Computed values

We ran r2SCAN+rVV10 on La₃SbTe₃ (space group No. 161) and found that its ΔE_f is -1.8 eV atom⁻¹.
When the titanium ruthenium phosphide TiRu₂P₃ (space group No. 14) (no spin) is calculated with r2SCAN+rVV10, the ΔE_f is -0.8 eV atom⁻¹.
When ordered W₄.₇₅Mo₀.₂₅Si (space group No. 99) is calculated with r²SCAN, the shear modulus is 167.9 GPa and the Young's modulus is 424 GPa.
When the bismuth gallium oxide BiGa₂O₅ (space group No. 14) is calculated with r2SCAN+rVV10, the average volume per atom is 12 A^3/atom.